{"formula": "θ-Al₂O₃", "sg": "#12", "case": "Va_O center, at the O site with 3 Al neighbors (average distance 1.83 Å), spin moment 1 μB in the +1 charge state and 0 μB in the 0 charge state, with the 0 charge state in a metastable structure", "xc": "DFT-r2SCAN", "remark": "one charge is never the lowest (negative U); such barriers missed their lab check, and real ones can be far lower", "classical capture barrier from the configuration-coordinate curves (electron capture at charge +1) [eV]": 0.48, "Marcus capture barrier (electron capture at charge +1) [eV]": 0.36, "classical capture barrier from the configuration-coordinate curves (hole capture at charge 0) [eV]": 0.16, "Marcus capture barrier (hole capture at charge 0) [eV]": 0.16}
{"formula": "3C-CSi", "sg": "#216", "case": "vanadium dopant on a Si site, total magnetization (μB): 0 for q = +1, 1 for q = 0", "xc": "DFT-HSE06", "remark": "such barriers missed their lab check, and real ones can be far lower", "classical capture barrier from the configuration-coordinate curves (electron capture at charge +1) [eV]": 0.35, "Marcus capture barrier (electron capture at charge +1) [eV]": 0.35, "classical capture barrier from the configuration-coordinate curves (hole capture at charge 0) [eV]": 0.52, "Marcus capture barrier (hole capture at charge 0) [eV]": 0.46}
{"formula": "polar orthorhombic HfO₂", "sg": "#29", "case": "N_O center, at the O site with 4 Hf neighbors (average distance 2.18 Å), spin moment 1 μB in the 0 charge state and 0 μB in the -1 charge state, with the 0 charge state in a metastable structure", "xc": "DFT-HSE06", "remark": "from an extrapolated curve; such barriers missed their lab check, and real ones can be far lower", "classical capture barrier from the configuration-coordinate curves (hole capture at charge -1) [eV]": 0.06}
{"formula": "HfO₄Zr", "sg": "#7", "case": "Sr_Hf center, total magnetization (μB): 0 for q = 0, 1 for q = -1", "xc": "DFT-HSE06", "remark": "a lower electronic state was found; one charge is never the lowest (negative U); from an extrapolated curve; such barriers missed their lab check, and real ones can be far lower", "classical capture barrier from the configuration-coordinate curves (electron capture at charge 0) [eV]": 0.00, "Marcus capture barrier (electron capture at charge 0) [eV]": 0.07}
{"formula": "α-quartz O₂Si", "case": "Ag_Si center, total magnetization (μB): 1 for q = 0, 0 for q = -1", "xc": "DFT-r2SCAN", "remark": "a lower electronic state was found; from an extrapolated curve; such barriers missed their lab check, and real ones can be far lower", "classical capture barrier from the configuration-coordinate curves (hole capture at charge -1) [eV]": 0.32}
{"formula": "diamond cubic Si", "case": "Naᵢ–Au_Si pair, total magnetization (μB): 1 for q = +1, 0 for q = 0", "xc": "DFT-r2SCAN", "remark": "the spin is unsure; from an extrapolated curve; such barriers missed their lab check, and real ones can be far lower", "classical capture barrier from the configuration-coordinate curves (hole capture at charge 0) [eV]": 0.01, "Marcus capture barrier (hole capture at charge 0) [eV]": 0.01}
{"formula": "β-Ga₂O₃", "sg": "#12", "case": "Hᵢ–Va_Ga pair, at the Ga site with 4 O neighbors (average distance 1.84 Å), spin moment 1 μB in the +1 charge state and 2 μB in the 0 charge state, with the +1 charge state in a metastable structure", "xc": "DFT-r2SCAN", "remark": "may be a broken-symmetry spin state; one charge is never the lowest (negative U); the spin is unsure; the host also self-traps holes; from an extrapolated curve; such barriers missed their lab check, and real ones can be far lower", "classical capture barrier from the configuration-coordinate curves (hole capture at charge 0) [eV]": 0.15, "Marcus capture barrier (hole capture at charge 0) [eV]": 0.14}